Relaxed structures from a DFT study of interstitial O near the interface of amorphous Al2O3 on amorphous SiO2

They can include metastable forms and reference structures, such as a clean host or a free molecule. Learned potentials proposed many of the starting structures, and made any amorphous part.

A periodic cell (Al52O149Si35, charge +1, net moment 1 μB), relaxed in r2SCAN:
236
Lattice="11 0 0 0 11 0 0 0 24.3453" pbc="T T T"
Al 5.385 1.038 0.095
Al 2.494 2.889 0.114
O 3.685 8.994 0.134
O 0.929 2.098 0.249
O 2.75 6.386 0.216
O 0.147 7.49 0.247
Si 6.987 7.541 0.305
Si 8.744 5.235 0.365
O 4.16 2.264 0.461
Al 5.858 4.912 0.671
Al 10.475 2.925 0.816
Al 0.489 0.504 1.001
O 2.328 0.086 1.11
O 7.518 4.452 1.135
O 5.968 6.631 1.245
O 9.749 1.393 1.325
O 8.06 8.385 1.26
Al 9.793 7.825 1.358
O 9.476 6.088 1.576
Al 3.739 10.09 1.619
O 5.155 0.181 1.69
O 2.604 3.651 1.748
O 1.945 8.197 1.743
Al 2.361 6.474 2.016
Al 4.149 2.948 2.172
O 5.354 4.18 2.164
O 10.867 3.61 2.382
Al 8.557 1.269 2.617
O 10.51 8.591 2.686
O 0.547 10.916 2.703
O 7.516 10.867 2.782
Al 10.271 5.211 2.947
O 1.139 5.595 2.865
Al 7.383 9.138 2.891
O 7.101 2.301 2.991
Al 7.088 4.156 3.012
Al 5.405 6.84 3.01
O 5.764 8.53 2.969
Al 1.25 9.273 2.983
Al 5.927 0.882 3.228
Al 1.506 3.743 3.154
O 3.064 9.932 3.232
O 3.653 6.514 3.255
O 4.42 1.998 3.622
O 8.726 4.448 3.661
O 1.663 2.058 3.866
O 6.366 5.667 3.966
Al 0.3 1.003 4.104
O 9.545 1.377 4.065
O 8.363 8.38 4.109
O 10.156 6.292 4.311
O 2.725 4.13 4.422
Al 10.2 8.021 4.401
O 0.993 8.555 4.582
Al 3.883 10.327 4.73
O 5.573 10.861 4.673
Al 3.043 5.781 4.857
Al 3.144 2.381 4.984
Al 9.114 5.209 5.338
O 10.909 3.116 5.508
O 2.977 0.569 5.612
Al 9.362 2.317 5.554
O 3.582 8.828 5.642
O 0.237 10.931 5.552
O 4.436 5.702 5.848
Al 6.236 5.957 5.808
Al 7.892 8.229 5.838
Al 1.904 8.332 6.031
O 8.379 3.672 6.061
O 8.02 6.405 6.05
O 7.988 10.044 6.124
Al 6.528 0.053 6.226
O 2.024 6.595 6.186
O 6.112 7.748 6.174
O 9.841 8.353 6.206
O 6.601 1.707 6.543
Al 9.702 10.404 6.529
Al 1.616 0.157 6.649
O 3.544 2.979 6.67
O 10.327 5.442 6.683
O 9.431 1.193 6.876
Al 4.749 8.55 6.924
Al 0.016 3.897 7.048
O 6.129 4.617 7.063
Al 7.126 3.186 7.182
Al 4.366 4.539 7.295
O 5.619 10.03 7.27
O 1.717 9.519 7.389
Al 9.829 6.859 7.625
O 1.583 4.224 7.691
O 1.29 1.455 7.756
Al 1.873 5.927 7.928
Al 2.551 2.798 8.271
O 10.182 10.439 8.252
Al 10.532 1.297 8.408
O 10.158 3.104 8.406
O 3.594 5.859 8.359
O 0.463 6.946 8.462
O 8.792 8.1 8.529
O 4.023 8.768 8.549
O 8.742 5.666 8.74
O 7.379 3.275 8.978
O 4.28 3.568 8.971
Al 2.458 9.405 9.048
Al 5.748 9.617 9.017
Al 8.98 9.676 9.289
Al 9.002 4.028 9.374
Al 7.763 6.973 9.399
O 7.366 10.37 9.357
O 6.241 7.897 9.586
O 5.101 0.134 9.725
Al 5.844 3.622 9.858
O 1.941 2.736 9.956
O 2.464 10.888 9.976
O 1.776 5.462 10.129
O 10.864 1.031 10.229
Al 3.741 5.329 10.152
Al 0.691 6.887 10.245
O 1.907 8.217 10.305
O 5.628 5.268 10.399
Al 6.708 0.641 10.544
Al 1.614 1.251 10.849
O 8.327 1.232 10.948
O 9.801 4.152 10.917
O 9.552 9.868 10.899
O 5.94 2.396 11.138
O 7.79 6.717 11.128
O 4.018 6.872 11.105
Al 4.064 10.851 11.117
Al 5.871 6.961 11.191
O 10.32 7.259 11.164
Si 9.678 0.418 11.258
Al 1.522 3.965 11.269
Si 2.96 7.994 11.612
O 3.333 4.16 11.685
O 3.714 9.337 11.854
O 5.837 10.914 11.963
O 3.118 0.999 12.075
Si 9.062 7.076 12.136
O 0.968 2.386 12.22
O 7.616 3.974 12.268
Si 9.195 4.298 12.417
Si 6.458 2.955 12.634
O 0.915 4.998 12.562
O 6.008 7.806 12.717
O 10.206 0.644 12.768
O 2.03 7.398 12.765
O 9.276 5.769 13.056
O 8.583 8.268 13.108
O 5.323 3.865 13.344
Si 3.718 4.025 13.286
Si 10.817 2.034 13.351
O 9.768 3.226 13.449
Si 6.108 0.234 13.53
O 6.875 1.68 13.545
Si 1.665 6.003 13.544
Si 3.255 1.107 13.713
Si 7.08 8.401 13.75
O 3.126 2.691 14.021
O 3.08 5.313 14.038
O 4.663 0.495 14.206
O 6.891 9.988 14.151
O 2.131 0.193 14.415
O 0.702 6.442 14.735
O 0.211 1.78 14.89
O 7.016 7.584 15.142
Si 1.058 0.587 15.566
O 0.162 10.337 16.015
Si 10.966 6.451 16.147
O 9.778 5.344 16.255
O 10.349 7.916 16.463
Si 6.869 7.696 16.735
O 1.851 1.147 16.84
O 7.131 9.274 17.126
O 5.411 7.155 17.178
Si 10.695 9.317 17.183
O 1.093 6.143 17.254
O 7.806 6.585 17.448
O 8.122 1.066 17.542
Si 8.785 5.316 17.542
O 1.665 3.598 17.702
O 8.074 3.84 17.693
O 3.224 8.22 17.812
Si 7.935 10.447 17.941
O 9.442 9.897 18.007
Si 1.883 2.071 18.142
Si 1.865 5.119 18.206
O 3.42 5.57 18.179
Si 4.217 6.995 18.214
O 0.81 9.122 18.321
Si 8.045 2.419 18.497
O 9.7 5.656 18.828
O 3.326 1.93 18.87
Si 2.286 8.964 18.887
O 0.79 1.484 19.222
O 2.884 10.396 19.27
O 6.694 2.155 19.384
O 7.142 10.53 19.352
O 9.224 2.54 19.637
O 1.164 5.189 19.682
O 4.696 7.15 19.78
Si 3.414 0.739 19.967
Si 10.662 5.642 20.1
Si 6.457 0.746 20.169
O 2.325 8.027 20.213
O 4.903 0.522 20.439
Si 0.838 1.222 20.834
O 10.751 7.073 20.836
Si 3.652 7.502 20.976
Si 9.632 3.096 21.115
O 2.423 1.131 21.216
O 9.93 4.672 21.162
O 0.126 10.878 21.396
O 7.078 0.684 21.634
O 0.035 2.413 21.562
O 3.323 6.248 21.939
O 4.313 8.671 21.888
O 8.469 2.786 22.195
Si 0 7.775 22.238
O 9.858 8.914 22.441
O 1.478 8.283 22.639
Si 7.89 1.4 22.801
Si 10.339 10.432 22.75
O 9.117 0.403 23.119
O 2.455 4.091 23.248
Si 3.359 5.4 23.303
Si 4.797 9.294 23.263
O 4.928 10.864 23.285
O 10.665 6.653 23.472
O 4.887 5.019 23.651
O 6.184 8.535 23.716
O 7.894 6.398 23.89
O 6.964 1.656 24.101
O 0.207 10.333 24.116
O 9.731 4.127 24.18
Al 2.008 8.096 24.28

A periodic cell (Al52O149Si35, charge +1, net moment 1 μB), relaxed in r2SCAN:
236
Lattice="11 0 0 0 11 0 0 0 24.3453" pbc="T T T"
Al 5.415 1.04 0.083
Al 2.508 2.837 0.067
O 0.946 2.018 0.226
O 3.868 8.946 0.218
O 3.066 6.094 0.344
Si 7.028 7.468 0.26
O 4.157 2.215 0.436
Si 8.739 5.156 0.4
Al 5.838 4.846 0.625
Al 10.509 2.878 0.827
O 2.307 10.764 0.761
Al 0.58 0.449 1.035
O 7.512 4.395 1.136
O 5.994 6.573 1.18
O 8.079 8.347 1.208
O 9.771 1.366 1.339
Al 9.788 7.771 1.267
O 1.738 8.186 1.502
O 9.513 6.051 1.562
Al 3.777 10.174 1.601
O 5.177 0.24 1.703
O 2.566 3.511 1.73
Al 2.346 6.514 1.861
O 5.338 4.135 2.129
Al 4.136 2.902 2.155
O 10.871 3.593 2.381
Al 8.572 1.256 2.625
O 10.497 8.514 2.604
O 0.546 10.871 2.714
O 1.169 5.597 2.807
Al 7.405 9.12 2.849
O 7.528 10.854 2.765
Al 10.303 5.2 2.949
Al 5.367 6.837 2.932
O 5.796 8.508 2.9
Al 1.245 9.228 2.914
O 7.115 2.292 3.015
Al 7.071 4.147 3.012
Al 1.515 3.734 3.132
Al 5.943 0.887 3.25
O 3.604 6.595 3.194
O 3.067 9.864 3.173
O 4.413 1.979 3.625
O 8.716 4.462 3.638
O 1.633 2.051 3.894
O 6.316 5.66 3.914
Al 0.3 0.949 4.094
O 9.555 1.362 4.072
O 8.378 8.378 4.082
O 10.185 6.268 4.315
O 2.748 4.13 4.375
Al 10.19 7.997 4.362
O 0.973 8.547 4.523
Al 3.862 10.3 4.686
O 5.56 10.829 4.655
Al 3.019 5.806 4.769
Al 3.13 2.375 4.973
Al 9.11 5.192 5.326
Al 9.362 2.319 5.546
O 10.876 3.171 5.5
O 2.969 0.545 5.585
O 3.558 8.818 5.62
O 0.233 10.905 5.557
O 4.393 5.725 5.809
Al 6.2 5.959 5.756
Al 7.88 8.214 5.807
O 8.352 3.66 6.04
O 7.988 6.389 5.99
Al 1.873 8.337 5.989
O 1.984 6.597 6.128
O 6.095 7.748 6.147
O 7.978 10.03 6.11
Al 6.513 0.034 6.213
O 9.834 8.332 6.189
O 6.577 1.69 6.523
Al 9.691 10.394 6.519
Al 1.616 0.15 6.642
O 3.51 2.982 6.656
O 10.294 5.45 6.696
O 9.429 1.187 6.862
Al 4.727 8.541 6.902
O 6.088 4.609 7.01
Al 10.987 3.907 7.056
Al 7.09 3.181 7.151
Al 4.328 4.554 7.256
O 5.601 10.017 7.26
O 1.703 9.504 7.372
Al 9.822 6.874 7.624
O 1.28 1.45 7.748
O 1.556 4.232 7.694
Al 1.85 5.942 7.852
O 10.164 10.432 8.245
Al 2.528 2.806 8.267
O 3.555 5.87 8.332
Al 10.518 1.289 8.397
O 10.133 3.096 8.403
O 0.461 6.945 8.453
O 8.776 8.098 8.525
O 4.007 8.757 8.534
O 8.718 5.666 8.734
O 7.345 3.279 8.95
O 4.247 3.585 8.954
Al 2.44 9.387 9.036
Al 5.726 9.608 9.004
Al 8.958 9.676 9.28
O 7.345 10.37 9.34
Al 8.973 4.023 9.363
Al 7.746 6.971 9.396
O 6.226 7.896 9.59
O 5.077 0.122 9.718
Al 5.815 3.621 9.84
O 1.927 2.726 9.955
O 2.444 10.869 9.973
Al 3.711 5.329 10.132
O 10.846 1.02 10.222
O 1.764 5.448 10.164
Al 0.684 6.871 10.236
O 1.893 8.207 10.303
O 5.607 5.267 10.383
Al 6.687 0.635 10.527
Al 1.597 1.238 10.841
O 8.307 1.227 10.936
O 9.783 4.142 10.905
O 9.524 9.861 10.893
O 5.922 2.392 11.12
O 7.777 6.71 11.126
O 4.002 6.865 11.1
Al 4.043 10.833 11.112
Al 5.854 6.952 11.19
O 10.311 7.242 11.157
Si 9.658 0.411 11.25
Al 1.516 3.953 11.28
Si 2.941 7.981 11.612
O 3.327 4.145 11.686
O 3.695 9.323 11.863
O 5.824 10.902 11.95
O 3.101 0.981 12.076
Si 9.053 7.061 12.13
O 0.955 2.366 12.22
O 7.603 3.966 12.255
Si 9.183 4.283 12.407
Si 6.446 2.945 12.616
O 0.907 4.963 12.598
O 5.998 7.78 12.728
O 10.185 0.631 12.764
O 2.011 7.378 12.764
O 9.268 5.754 13.05
O 8.575 8.247 13.112
Si 10.802 2.018 13.348
O 5.318 3.852 13.342
Si 3.714 4.017 13.283
O 9.75 3.209 13.442
Si 6.103 0.223 13.514
O 6.871 1.668 13.524
Si 1.661 5.986 13.555
Si 3.253 1.101 13.712
Si 7.072 8.385 13.752
O 3.12 2.684 14.02
O 3.084 5.307 14.042
O 6.884 9.977 14.137
O 4.663 0.489 14.199
O 2.141 0.196 14.447
O 0.712 6.435 14.762
O 0.198 1.766 14.891
O 7.008 7.59 15.162
Si 1.068 0.604 15.589
O 0.198 10.348 16.073
Si 0.019 6.467 16.194
O 9.829 5.37 16.358
O 10.412 7.933 16.523
Si 6.886 7.736 16.754
O 1.847 1.185 16.866
O 7.165 9.321 17.106
O 5.433 7.215 17.238
Si 10.729 9.338 17.244
O 1.163 6.154 17.279
O 7.834 6.644 17.485
O 8.154 1.112 17.558
Si 8.835 5.399 17.641
O 1.695 3.608 17.781
O 8.14 3.915 17.815
O 3.218 8.222 17.894
Si 7.958 10.486 17.939
O 9.46 9.926 18.041
Si 1.912 2.073 18.188
O 3.47 5.577 18.23
Si 1.913 5.135 18.252
Si 4.244 7.017 18.274
O 0.82 9.154 18.417
Si 8.088 2.45 18.535
O 3.362 1.914 18.897
O 9.74 5.833 18.927
Si 2.297 8.97 18.98
O 0.838 1.474 19.288
O 7.141 10.554 19.337
O 6.739 2.184 19.422
O 2.922 10.391 19.369
O 9.28 2.501 19.666
O 1.198 5.23 19.722
O 4.707 7.172 19.84
Si 3.459 0.751 20.023
Si 6.498 0.766 20.188
Si 10.713 5.664 20.187
O 2.318 8.033 20.311
O 4.95 0.566 20.5
Si 0.897 1.253 20.903
Si 3.668 7.494 21.05
Si 9.659 3.089 21.134
O 10.876 6.972 21.131
O 9.933 4.66 21.168
O 2.48 1.165 21.277
O 0.212 10.912 21.531
O 7.175 0.665 21.63
O 0.064 2.432 21.611
O 4.301 8.696 21.931
O 3.347 6.24 21.997
O 8.483 2.811 22.206
Si 0.069 7.913 22.362
O 9.837 8.961 22.395
Si 7.902 1.435 22.817
O 1.499 8.438 22.821
Si 10.31 10.463 22.798
O 9.148 0.465 23.188
O 2.534 4.009 23.177
Si 3.473 5.308 23.314
Si 4.899 9.243 23.298
O 5.072 10.812 23.297
O 5.036 4.862 23.491
O 6.294 8.443 23.605
O 7.984 6.338 23.874
O 10.634 7.188 23.94
O 6.975 1.705 24.099
O 0.521 6.159 24.142
O 9.777 4.107 24.185
O 0.106 10.175 24.221
Al 1.977 9.159 24.331

A periodic cell (Al52O149Si35), relaxed in r2SCAN:
236
Lattice="11 0 0 0 11 0 0 0 24.3453" pbc="T T T"
Al 2.138 8.797 0.033
Al 5.361 1.065 0.105
Al 2.408 2.83 0.099
O 10.425 9.944 0.215
O 0.889 1.942 0.303
O 2.971 6.177 0.304
Si 7.031 7.482 0.282
O 3.947 8.954 0.297
Si 8.841 5.287 0.434
O 4.029 2.153 0.458
Al 5.94 4.865 0.59
O 2.065 10.516 0.652
Al 10.458 2.884 0.839
Al 0.387 0.307 0.97
Al 9.877 7.955 1.119
O 7.6 4.444 1.161
O 5.972 6.592 1.194
O 8.048 8.378 1.222
O 9.635 1.383 1.256
O 1.781 8.091 1.621
Al 3.626 10.261 1.563
O 5.089 0.245 1.708
O 2.535 3.568 1.744
O 9.477 6.175 1.656
Al 2.348 6.425 1.906
Al 4.111 2.942 2.14
O 5.373 4.11 2.059
O 10.825 3.581 2.411
Al 8.515 1.25 2.605
O 10.489 8.514 2.627
O 0.489 10.886 2.694
O 1.145 5.566 2.85
Al 7.401 9.099 2.841
O 7.468 10.848 2.764
Al 10.27 5.235 2.949
Al 5.372 6.815 2.942
Al 1.188 9.226 2.907
O 7.084 2.29 3.032
Al 7.09 4.147 2.985
O 5.804 8.475 3.008
Al 5.9 0.891 3.239
Al 1.465 3.719 3.158
O 3.616 6.526 3.211
O 2.999 9.943 3.16
O 4.383 2.011 3.616
O 8.71 4.453 3.681
O 1.615 2.038 3.904
O 6.299 5.619 3.928
O 9.524 1.368 4.046
Al 0.269 0.949 4.069
O 8.373 8.39 4.1
Al 10.172 7.991 4.341
O 2.709 4.115 4.407
O 10.189 6.261 4.362
O 0.953 8.566 4.538
Al 3.832 10.31 4.666
O 5.521 10.858 4.662
Al 3.006 5.787 4.782
Al 3.111 2.373 4.973
Al 9.101 5.191 5.339
Al 9.341 2.325 5.522
O 10.861 3.167 5.506
O 0.206 10.916 5.548
O 2.956 0.55 5.596
O 3.54 8.822 5.6
O 4.377 5.716 5.829
Al 6.19 5.945 5.76
Al 7.861 8.213 5.803
O 7.976 6.387 6.009
Al 1.859 8.339 5.98
O 8.345 3.657 6.072
O 1.972 6.6 6.135
O 7.949 10.031 6.119
Al 6.484 0.039 6.209
O 6.08 7.733 6.168
O 9.813 8.335 6.205
Al 9.668 10.39 6.502
Al 1.591 0.152 6.628
O 6.546 1.686 6.565
O 3.495 2.979 6.671
O 10.275 5.444 6.729
O 9.408 1.189 6.845
Al 4.706 8.541 6.882
O 6.074 4.607 7.033
Al 10.963 3.898 7.061
Al 7.078 3.179 7.165
Al 4.313 4.553 7.268
O 5.575 10.014 7.254
O 1.686 9.506 7.366
Al 9.797 6.888 7.616
O 1.259 1.447 7.747
O 1.532 4.233 7.702
Al 1.823 5.945 7.844
O 10.138 10.434 8.234
Al 2.506 2.806 8.259
O 3.525 5.87 8.346
Al 10.492 1.285 8.379
O 10.117 3.087 8.414
O 0.441 6.952 8.463
O 8.752 8.094 8.541
O 3.99 8.743 8.524
O 8.695 5.668 8.761
O 7.336 3.281 8.966
O 4.235 3.598 8.97
Al 2.422 9.374 9.022
Al 5.708 9.601 8.992
Al 8.932 9.679 9.265
O 7.323 10.376 9.323
Al 8.963 4.024 9.369
Al 7.725 6.973 9.419
O 6.21 7.91 9.632
O 5.057 0.116 9.705
Al 5.805 3.635 9.842
O 1.909 2.728 9.949
O 2.425 10.852 9.967
Al 3.696 5.334 10.138
O 10.83 1.008 10.211
O 1.741 5.451 10.189
Al 0.664 6.872 10.241
O 1.881 8.205 10.31
O 5.6 5.279 10.4
Al 6.669 0.637 10.508
Al 1.582 1.233 10.819
O 8.291 1.228 10.918
O 9.787 4.147 10.909
O 9.492 9.855 10.883
O 5.908 2.393 11.114
O 3.992 6.868 11.124
Al 4.027 10.822 11.093
Si 9.637 0.405 11.233
O 7.766 6.726 11.154
Al 5.845 6.961 11.23
O 10.307 7.245 11.191
Al 1.503 3.948 11.283
Si 2.921 7.982 11.624
O 3.32 4.143 11.68
O 3.673 9.328 11.879
O 5.819 10.893 11.935
O 3.12 1.015 12.023
O 0.939 2.347 12.21
O 7.598 3.964 12.241
Si 9.044 7.065 12.158
Si 9.178 4.282 12.407
Si 6.44 2.944 12.604
O 0.91 4.937 12.626
O 10.153 0.621 12.749
O 1.993 7.372 12.776
O 5.998 7.754 12.797
O 9.259 5.746 13.065
O 8.569 8.238 13.159
Si 10.781 2.001 13.334
O 5.316 3.851 13.335
Si 3.713 4.016 13.273
O 9.736 3.198 13.436
Si 6.089 0.226 13.498
O 6.86 1.669 13.512
Si 1.666 5.972 13.569
Si 3.242 1.105 13.659
Si 7.07 8.395 13.808
O 3.109 2.682 13.998
O 3.103 5.31 14.035
O 6.877 9.997 14.141
O 4.642 0.49 14.171
O 2.097 0.176 14.31
O 0.74 6.394 14.798
O 0.168 1.734 14.874
O 7.021 7.691 15.265
Si 1.111 0.601 15.524
O 0.307 10.358 16.121
Si 0.045 6.488 16.226
O 9.873 5.387 16.438
O 10.402 7.961 16.441
O 2.022 1.269 16.658
Si 6.904 7.787 16.865
Si 10.751 9.323 17.229
O 1.185 6.245 17.338
O 5.468 7.201 17.322
O 7.129 9.363 17.32
O 7.879 6.685 17.537
O 8.189 1.133 17.56
O 1.846 3.704 17.591
Si 8.888 5.451 17.729
O 8.23 3.95 17.893
O 3.244 8.216 17.91
Si 2.049 2.165 17.976
O 9.503 9.949 18.012
Si 8.019 10.54 18.054
Si 1.917 5.167 18.269
O 3.472 5.614 18.348
Si 4.267 7.037 18.353
O 0.781 9.003 18.41
Si 8.069 2.466 18.545
O 3.465 1.921 18.727
O 0.893 1.635 19.009
O 9.762 5.931 19.009
Si 2.266 8.937 18.964
O 6.596 2.244 19.214
O 2.79 10.431 19.171
O 7.399 10.729 19.552
O 1.13 5.08 19.699
Si 3.477 0.719 19.819
O 9.127 2.371 19.8
O 4.729 7.233 19.911
Si 6.45 0.911 20.142
O 4.957 0.352 20.225
Si 10.695 5.599 20.283
O 2.327 8.068 20.331
Si 0.959 1.364 20.61
O 0.068 10.994 20.929
O 2.512 1.182 21.058
O 9.769 4.58 21.138
Si 3.646 7.509 21.1
Si 9.712 2.988 21.192
O 0.003 6.771 21.322
O 0.26 2.564 21.392
O 6.783 1.323 21.639
O 3.34 6.217 21.998
O 4.229 8.705 22.021
O 9.812 8.846 22.212
O 0.133 0.105 22.414
O 8.891 2.488 22.49
Si 10.97 7.74 22.589
Si 7.767 1.402 22.889
O 1.417 8.391 22.901
Si 9.879 10.21 23.031
O 8.467 10.952 23.065
O 2.482 4.013 23.221
Si 3.432 5.307 23.344
Si 4.933 9.254 23.334
O 5.108 10.823 23.303
O 4.987 4.849 23.542
O 6.305 8.43 23.584
O 7.9 6.313 23.88
O 10.473 7.17 24.018
O 6.907 1.795 24.195
O 9.875 4.219 24.239

A periodic cell (Al52O149Si35), relaxed in r2SCAN:
236
Lattice="11 0 0 0 11 0 0 0 24.3453" pbc="T T T"
Al 2.111 8.413 0.041
Al 5.315 0.979 0.107
Al 2.477 2.923 0.154
O 2.724 6.382 0.219
O 4.023 8.727 0.241
Si 7.106 7.503 0.28
O 0.183 7.67 0.295
O 1.008 1.991 0.375
Si 8.858 5.203 0.392
O 4.079 2.194 0.497
Al 5.921 4.896 0.612
O 2.219 10.304 0.601
Al 0.753 0.268 0.784
Al 10.485 2.835 0.86
O 7.588 4.428 1.111
O 9.46 1.521 1.216
O 6.058 6.611 1.206
O 8.101 8.368 1.29
Al 9.823 7.822 1.4
O 9.55 6.081 1.611
Al 3.702 9.981 1.572
O 5.069 0.15 1.702
O 2.62 3.697 1.782
O 2.044 8.129 1.856
Al 2.375 6.406 1.986
O 5.395 4.165 2.101
Al 4.16 2.965 2.175
O 10.902 3.573 2.409
O 0.559 10.924 2.547
Al 8.479 1.293 2.585
O 10.535 8.607 2.712
O 7.457 10.867 2.782
O 1.17 5.574 2.943
Al 7.381 9.133 2.885
Al 7.105 4.143 2.997
Al 10.311 5.181 2.982
Al 5.426 6.8 2.959
O 5.784 8.486 3.001
Al 1.275 9.286 2.962
O 7.043 2.301 3.057
Al 5.88 0.865 3.221
Al 1.509 3.72 3.2
O 3.693 6.436 3.223
O 3.039 10.02 3.214
O 4.394 2.007 3.626
O 8.741 4.43 3.665
O 1.635 2.037 3.924
Al 0.281 0.941 3.953
O 9.547 1.393 4.004
O 6.367 5.636 3.954
O 8.381 8.413 4.114
O 10.154 6.302 4.321
Al 10.214 8.033 4.408
O 2.741 4.102 4.458
O 0.994 8.598 4.589
Al 3.862 10.341 4.71
O 5.549 10.873 4.687
Al 3.041 5.775 4.817
Al 3.142 2.37 5.003
Al 9.124 5.217 5.343
O 10.85 3.329 5.433
Al 9.38 2.394 5.452
O 0.222 10.948 5.482
O 2.99 0.576 5.64
O 3.578 8.841 5.631
O 4.42 5.721 5.846
Al 6.229 5.963 5.789
Al 7.884 8.243 5.826
O 8.007 6.416 6.027
Al 1.906 8.351 6.017
O 8.348 3.686 6.055
O 7.972 10.073 6.119
Al 6.502 0.072 6.229
O 2.013 6.611 6.164
O 6.109 7.754 6.187
O 9.829 8.37 6.218
Al 9.683 10.468 6.47
Al 1.583 0.181 6.605
O 6.553 1.708 6.623
O 3.536 2.991 6.701
O 10.297 5.506 6.725
O 9.465 1.268 6.788
Al 4.74 8.56 6.911
Al 10.987 3.958 7.037
O 6.112 4.636 7.071
Al 7.112 3.201 7.182
Al 4.35 4.571 7.295
O 5.611 10.032 7.275
O 1.692 9.546 7.374
Al 9.815 6.929 7.631
O 1.261 1.486 7.72
O 1.557 4.258 7.692
Al 1.854 5.966 7.888
O 10.13 10.504 8.207
Al 2.521 2.827 8.258
Al 10.507 1.345 8.361
O 10.137 3.146 8.393
O 3.564 5.898 8.36
O 0.461 6.989 8.473
O 8.762 8.141 8.539
O 4.002 8.781 8.54
O 8.719 5.717 8.767
O 7.37 3.312 8.985
O 4.261 3.633 9
Al 2.434 9.417 9.029
Al 5.72 9.639 9.016
Al 8.945 9.731 9.25
O 7.333 10.414 9.346
Al 8.986 4.072 9.367
Al 7.743 7.019 9.425
O 6.222 7.942 9.641
O 5.066 0.152 9.727
O 1.925 2.753 9.946
Al 5.839 3.664 9.86
O 2.431 10.891 9.977
Al 3.731 5.35 10.147
O 10.835 1.062 10.197
O 1.761 5.479 10.163
Al 0.682 6.907 10.251
O 1.9 8.237 10.313
O 5.629 5.305 10.422
Al 6.677 0.671 10.536
Al 1.586 1.266 10.827
O 8.299 1.255 10.946
O 9.777 4.176 10.918
O 9.531 9.893 10.86
O 5.923 2.425 11.135
O 4.011 6.889 11.13
Al 4.033 10.858 11.114
Si 9.656 0.441 11.227
O 7.785 6.763 11.157
Al 5.865 6.988 11.241
O 10.324 7.28 11.197
Al 1.514 3.981 11.274
Si 2.943 8.008 11.622
O 3.32 4.168 11.694
O 3.699 9.35 11.877
O 5.82 10.93 11.959
O 3.101 1.021 12.059
O 0.946 2.392 12.207
Si 9.06 7.101 12.163
O 7.594 4 12.283
Si 9.177 4.314 12.418
Si 6.437 2.974 12.634
O 0.904 4.988 12.591
O 10.187 0.648 12.739
O 2.011 7.402 12.772
O 6.016 7.779 12.808
O 9.265 5.781 13.069
O 8.586 8.282 13.155
Si 10.793 2.034 13.334
Si 3.697 4.031 13.293
O 9.747 3.229 13.439
O 5.302 3.873 13.358
Si 6.085 0.252 13.524
O 6.852 1.698 13.543
Si 1.653 6.007 13.557
Si 3.227 1.113 13.697
Si 7.09 8.422 13.817
O 3.097 2.696 14.019
O 3.07 5.322 14.05
O 4.636 0.505 14.196
O 6.879 10.021 14.159
O 2.094 0.183 14.369
O 0.697 6.449 14.755
O 0.173 1.759 14.873
O 7.068 7.704 15.266
Si 1.048 0.584 15.546
O 0.171 10.351 16.071
Si 10.971 6.476 16.173
O 9.777 5.385 16.31
O 10.338 7.941 16.454
O 1.896 1.183 16.76
Si 6.886 7.757 16.863
O 5.439 7.13 17.228
Si 10.685 9.317 17.221
O 1.097 6.164 17.28
O 7.079 9.324 17.364
O 8.174 1.095 17.594
O 1.582 3.595 17.618
Si 8.825 5.377 17.628
O 7.852 6.657 17.557
O 8.125 3.896 17.744
O 3.178 8.074 17.788
Si 1.813 2.077 18.083
O 3.434 5.468 18.134
O 9.448 9.9 18.064
Si 7.965 10.511 18.1
Si 1.858 5.082 18.183
Si 4.213 6.901 18.221
O 0.783 9.024 18.35
Si 8.001 2.467 18.516
Si 2.296 8.918 18.831
O 3.214 1.971 18.89
O 9.755 5.703 18.907
O 2.889 10.398 18.929
O 0.674 1.444 19.084
O 6.518 2.238 19.158
O 7.292 10.738 19.573
O 1.202 5.101 19.676
Si 3.332 0.649 19.826
O 9.052 2.535 19.782
O 4.661 7.059 19.787
Si 6.334 0.941 20.133
O 4.834 0.407 20.245
Si 10.737 5.607 20.174
O 2.4 8.161 20.256
Si 0.711 1.125 20.695
O 10.983 6.993 20.935
Si 3.671 7.492 21.009
O 2.275 0.829 21.063
Si 9.665 3.068 21.204
O 9.945 4.649 21.209
O 10.767 10.917 21.198
O 0.132 2.422 21.455
O 6.64 1.413 21.616
O 3.258 6.238 21.937
O 4.436 8.581 21.919
Si 0.131 7.81 22.297
O 9.855 8.811 22.328
O 8.694 2.682 22.434
Si 9.994 10.405 22.554
O 8.527 0.056 22.712
O 1.556 8.436 22.715
Si 7.71 1.445 22.807
O 2.446 4.086 23.263
Si 3.324 5.425 23.331
Si 4.959 9.174 23.302
O 5.006 10.755 23.297
O 4.872 5.026 23.643
O 10.822 6.73 23.559
O 6.417 8.486 23.601
O 8.036 6.366 23.892
O 10.764 10.6 23.927
O 6.871 1.679 24.165
O 9.916 4.159 24.23
